DFT results

Formula  Case  Functional  Remark  Result
amorphous In-Ga-Zn oxide (In:Ga:Zn = 2:3:1)  O atom (bonded to 2 In, 1 Ga and 1 Zn at 1.91 to 2.26 Å), defect-free, quenched sample 5  HSE06 on r²SCAN geometries  such values missed their lab check; a learned potential made the glass  quadrupole coupling C_Q of ¹⁷O -2.77 MHz
a-InGaZnO4  O atom (bonded to 1 In, 1 Ga and 1 Zn; 2.53 Å from the defect) at an O vacancy holding one H (charge -1; as H on metal; the missing O was bonded to 1 In and 2 Ga; nearest metals Ga at 1.7 Å, Ga at 1.8 Å, In at 2.4 Å, Zn at 2.8 Å and Zn at 3.2 Å)  HSE06 on r²SCAN geometries  such values missed their lab check; a learned potential made the glass; metals trap two of the electrons, and in HSE06 such forms are almost never as stable as charge +1  quadrupole coupling C_Q of ¹⁷O 5.25 MHz
amorphous phase of In-Ga-Zn-O with 10:1:1 cation stoichiometry  O atom (bonded to 3 In; 3.87 Å from the defect) at interstitial H (charge +1; as a hydroxyl; nearest metals In at 2.7 Å, In at 2.7 Å, In at 2.9 Å, Zn at 3.1 Å and In at 3.1 Å)  r²SCAN  such values missed their lab check; a learned potential made the glass  quadrupole coupling C_Q of ¹⁷O 5.10 MHz; field-gradient asymmetry η 0.88
amorphous phase of In-Ga-Zn-O with 3:2:1 cation stoichiometry  O atom (bonded to 2 In and 2 Ga at 1.86 to 2.37 Å), no defects, quench #7  HSE06 on r²SCAN geometries  such values missed their lab check; a learned potential made the glass; the sign means little, as η is near 1  quadrupole coupling C_Q of ¹⁷O 2.94 MHz
amorphous phase of In-Ga-Zn-O with 1:4:1 cation stoichiometry  O atom (bonded to 1 In and 2 Ga; to 2 In and 2 Ga without the defect; 2.19 Å from the defect) at an O vacancy (charge +2; the missing O was bonded to 2 Ga and 1 Zn; nearest metals Ga at 2.0 Å, Ga at 2.3 Å, Ga at 2.6 Å, Zn at 2.7 Å and In at 3.4 Å)  r²SCAN  such values missed their lab check; a learned potential made the glass; includes a lasting rearrangement of the glass  quadrupole coupling C_Q of ¹⁷O 5.82 MHz; field-gradient asymmetry η 0.23
amorphous In-Ga-Zn oxide (In:Ga:Zn = 1:2:1)  O atom (bonded to 1 In, 1 Ga and 3 Zn; 3.64 Å from the defect) at interstitial H (charge -1; as a hydroxyl; nearest metals Zn at 2.3 Å, Zn at 2.4 Å, Zn at 2.6 Å, Ga at 2.8 Å and Ga at 3.5 Å)  LAK on r²SCAN geometries  such values missed their lab check; a learned potential made the glass; metals trap two of the electrons, and in HSE06 such forms are almost never as stable as charge +1; includes a lasting rearrangement of the glass  quadrupole coupling C_Q of ¹⁷O -1.35 MHz
amorphous In-Ga-Zn oxide (In:Ga:Zn = 1:3:6)  O atom (bonded to 2 Ga and 2 Zn; to 1 Ga and 2 Zn without the defect; 2.74 Å from the defect) at an O vacancy with one H 2.5 Å away (charge -1; as H on metal; the missing O was bonded to 1 Ga and 2 Zn; the metals nearest to the vacant site are Zn at 1.3 Å, Ga at 1.7 Å, Ga at 2.8 Å, Zn at 2.9 Å and Zn at 3.4 Å)  LAK on r²SCAN geometries  such values missed their lab check; a learned potential made the glass; metals trap two of the electrons, and in HSE06 such forms are almost never as stable as charge +1  quadrupole coupling C_Q of ¹⁷O -2.14 MHz
amorphous Ga-Zn oxide (Ga:Zn = 2:1)  O atom (bonded to 3 Ga at 1.89 to 2.08 Å), defect-free, quenched sample 7  r²SCAN  such values missed their lab check; a learned potential made the glass  quadrupole coupling C_Q of ¹⁷O 5.30 MHz; field-gradient asymmetry η 0.87
indium zinc oxide (amorphous, 1 In per 5 Zn)  O atom (neighbours Zn at 1.95 Å (which has 4 O), In at 2.11 Å (6 O), In at 2.14 Å (6 O); 3.74 Å from the defect) at an O vacancy with one H 2.7 Å away (charge -1; as H on metal; the missing O was bonded to 4 Zn; the metals nearest to the vacant site are Zn at 1.6 Å, Zn at 1.7 Å, Zn at 1.7 Å, Zn at 2.8 Å and Zn at 3.1 Å)  HSE06 on r²SCAN geometries  such values missed their lab check; a learned potential made the glass; metals trap two of the electrons, and in HSE06 such forms are almost never as stable as charge +1  quadrupole coupling C_Q of ¹⁷O -4.48 MHz; field-gradient asymmetry η 0.69
indium zinc oxide (amorphous, 2 In per 1 Zn)  O atom (bonded to 4 In; 3.32 Å from the defect) at interstitial H (charge +1; as a hydroxyl; nearest metals Zn at 2.4 Å, In at 2.6 Å, Zn at 2.8 Å, In at 2.9 Å and In at 2.9 Å)  r²SCAN  such values missed their lab check; a learned potential made the glass  quadrupole coupling C_Q of ¹⁷O 2.21 MHz; field-gradient asymmetry η 0.87
amorphous In-Ga oxide (In:Ga = 2:1)  O atom (bonded to 1 In and 2 Ga at 1.87 to 2.37 Å), defect-free, quenched sample 5  HSE06 on r²SCAN geometries  such values missed their lab check; a learned potential made the glass  quadrupole coupling C_Q of ¹⁷O 6.13 MHz
gallium zinc oxide (amorphous, 1 Ga per 2 Zn)  O atom (bonded to 1 Ga and 2 Zn; 2.02 Å from the defect) at interstitial H (charge -1; as a hydroxyl; nearest metals Zn at 2.4 Å, Zn at 2.5 Å, Ga at 2.6 Å, Zn at 2.7 Å and Ga at 3.2 Å)  LAK on r²SCAN geometries  such values missed their lab check; a learned potential made the glass; the structure isn't a minimum in HSE06; metals trap two of the electrons, and in HSE06 such forms are almost never as stable as charge +1; includes a lasting rearrangement of the glass  quadrupole coupling C_Q of ¹⁷O -4.02 MHz
amorphous phase of In-Ga-Zn-O with 2:1:3 cation stoichiometry  O atom (bonded to 1 In, 1 Ga and 2 Zn at 1.81 to 2.31 Å), no defects, quench #7  r²SCAN  such values missed their lab check; a learned potential made the glass  quadrupole coupling C_Q of ¹⁷O 3.30 MHz; field-gradient asymmetry η 0.32
amorphous Ga-Zn oxide (Ga:Zn = 5:1)  O atom (bonded to 3 Ga at 1.83 to 1.98 Å) (the higher in coupling of 2 such), defect-free, quenched sample 7  HSE06 on r²SCAN geometries  such values missed their lab check; a learned potential made the glass  quadrupole coupling C_Q of ¹⁷O 5.49 MHz
amorphous In-Ga oxide (In:Ga = 1:1)  O atom (bonded to 1 In and 2 Ga; 3.39 Å from the defect) at an O vacancy (charge +2; the missing O was bonded to 2 In and 1 Ga; nearest metals In at 2.3 Å, In at 2.4 Å, Ga at 3.3 Å, In at 3.4 Å and In at 3.6 Å)  r²SCAN  such values missed their lab check; a learned potential made the glass  quadrupole coupling C_Q of ¹⁷O 6.32 MHz; field-gradient asymmetry η 0.33
amorphous phase of In-Ga-Zn-O with 3:1:2 cation stoichiometry  O atom (neighbours Zn at 1.98 Å (which has 4 O), Zn at 2.04 Å (4 O), In at 2.18 Å (5 O), In at 2.26 Å (5 O); 2.41 Å from the defect) at an O vacancy (charge +2; the missing O was bonded to 2 In and 1 Zn; nearest metals Zn at 2.2 Å, In at 2.6 Å, In at 2.6 Å, Zn at 2.9 Å and In at 3.1 Å)  HSE06 on r²SCAN geometries  such values missed their lab check; a learned potential made the glass; the sign means little, as η is near 1  quadrupole coupling C_Q of ¹⁷O 1.17 MHz; field-gradient asymmetry η 0.85
amorphous Ga2O3  O atom (bonded to 3 Ga; 3.33 Å from the defect) at an O vacancy (charge +2; the missing O was bonded to 4 Ga; nearest metals Ga at 2.1 Å, Ga at 2.1 Å, Ga at 2.3 Å, Ga at 2.4 Å and Ga at 3.1 Å)  LAK on r²SCAN geometries  such values missed their lab check; a learned potential made the glass  quadrupole coupling C_Q of ¹⁷O 4.11 MHz
amorphous phase of In-Ga-Zn-O with 4:1:1 cation stoichiometry  O atom (of a hydroxyl; neighbours In at 2.15 Å (which has 6 O), In at 2.16 Å (5 O); H at 0.978 Å; 0.98 Å from the defect) at interstitial H (charge -1; as a hydroxyl; nearest metals In at 2.6 Å, In at 2.7 Å, In at 2.8 Å, Zn at 3.2 Å and In at 3.2 Å)  LAK on r²SCAN geometries  such values missed their lab check; a learned potential made the glass; it may ionize in a larger cell; metals trap two of the electrons, and in HSE06 such forms are almost never as stable as charge +1  quadrupole coupling C_Q of ¹⁷O -6.52 MHz; field-gradient asymmetry η 0.63
gallium zinc oxide (amorphous, 1 Ga per 1 Zn)  O atom (bonded to 2 Ga and 1 Zn; 3.38 Å from the defect) at an O vacancy (charge +2; the missing O was bonded to 2 Ga and 1 Zn; nearest metals Zn at 1.8 Å, Ga at 2.0 Å, Ga at 2.4 Å, Ga at 3.0 Å and Zn at 3.2 Å)  HSE06 on r²SCAN geometries  such values missed their lab check; a learned potential made the glass  quadrupole coupling C_Q of ¹⁷O 5.93 MHz
amorphous In-Ga oxide (In:Ga = 1:5)  O atom (bonded to 1 In and 3 Ga; to 1 In and 2 Ga without the defect; 2.28 Å from the defect) at an O vacancy (charge 0; the missing O was bonded to 3 Ga; nearest metals Ga at 1.4 Å, Ga at 1.8 Å, Ga at 2.2 Å, Ga at 3.4 Å and Ga at 3.4 Å)  LAK on r²SCAN geometries  such values missed their lab check; a learned potential made the glass  quadrupole coupling C_Q of ¹⁷O -3.34 MHz
amorphous phase of In-Ga-Zn-O with 5:1:3 cation stoichiometry  O atom (bonded to 1 In and 3 Zn; 2.96 Å from the defect) at an O vacancy holding two H (charge +2; as one H on metal and a hydroxyl; the missing O was bonded to 2 In, 1 Ga and 1 Zn; nearest metals In at 2.2 Å, Zn at 2.2 Å, In at 2.3 Å, Ga at 2.3 Å and In at 3.4 Å)  r²SCAN  such values missed their lab check; a learned potential made the glass  quadrupole coupling C_Q of ¹⁷O -1.67 MHz; field-gradient asymmetry η 0.69
amorphous In2O3  O atom (bonded to 4 In; 3.24 Å from the defect) at interstitial H (charge +1; as a hydroxyl; nearest metals In at 2.7 Å, In at 2.7 Å, In at 2.7 Å, In at 3.2 Å and In at 3.8 Å)  LAK on r²SCAN geometries  such values missed their lab check; a learned potential made the glass; the structure isn't a minimum in HSE06  quadrupole coupling C_Q of ¹⁷O 1.37 MHz
amorphous In-Zn oxide (In:Zn = 1:3)  O atom (bonded to 4 Zn; 3.26 Å from the defect) at an O vacancy with one H 3.0 Å away (charge -1; as H on metal; the missing O was bonded to 1 In and 3 Zn; the metals nearest to the vacant site are Zn at 1.4 Å, Zn at 1.5 Å, In at 2.1 Å, Zn at 2.5 Å and Zn at 3.2 Å)  r²SCAN  such values missed their lab check; a learned potential made the glass; it may ionize in a larger cell; metals trap two of the electrons, and in HSE06 such forms are almost never as stable as charge +1  quadrupole coupling C_Q of ¹⁷O -1.94 MHz; field-gradient asymmetry η 0.36
amorphous In-Zn oxide (In:Zn = 5:1)  O atom (bonded to 4 In at 2.18 to 2.29 Å), defect-free, quenched sample 5  HSE06 on r²SCAN geometries  such values missed their lab check; a learned potential made the glass; the sign means little, as η is near 1  quadrupole coupling C_Q of ¹⁷O 2.25 MHz
amorphous phase of In-Ga-Zn-O with 5:1:6 cation stoichiometry  O atom (bonded to 2 In and 2 Ga; 3.59 Å from the defect) at interstitial H (charge -1; as a hydroxyl; nearest metals In at 2.7 Å, Zn at 2.7 Å, Ga at 2.8 Å, Zn at 2.8 Å and Zn at 3.3 Å)  LAK on r²SCAN geometries  such values missed their lab check; a learned potential made the glass; it may ionize in a larger cell; metals trap two of the electrons, and in HSE06 such forms are almost never as stable as charge +1  quadrupole coupling C_Q of ¹⁷O 3.00 MHz
indium gallium oxide (amorphous, 3 In per 1 Ga)  O atom (bonded to 2 In and 1 Ga; 3.74 Å from the defect) at an O vacancy holding one H (charge -1; as H on metal; the missing O was bonded to 3 In and 1 Ga; nearest metals In at 1.9 Å, In at 2.0 Å, Ga at 2.1 Å, In at 2.7 Å and Ga at 3.7 Å)  LAK on r²SCAN geometries  such values missed their lab check; a learned potential made the glass; it may ionize in a larger cell; metals trap two of the electrons, and in HSE06 such forms are almost never as stable as charge +1; the sign means little, as η is near 1  quadrupole coupling C_Q of ¹⁷O -3.25 MHz
amorphous In-Ga-Zn oxide (In:Ga:Zn = 2:1:2)  O atom (neighbours Ga at 1.84 Å (which has 4 O), Zn at 2.02 Å (5 O), Zn at 2.04 Å (4 O); 2.44 Å from the defect) at interstitial H (charge -1; as H on metal; nearest metals Zn at 1.7 Å, Ga at 2.0 Å, Zn at 2.0 Å, Ga at 3.1 Å and Zn at 3.2 Å)  HSE06 on r²SCAN geometries  such values missed their lab check; a learned potential made the glass; usually not the lowest form at this charge  quadrupole coupling C_Q of ¹⁷O 4.95 MHz; field-gradient asymmetry η 0.07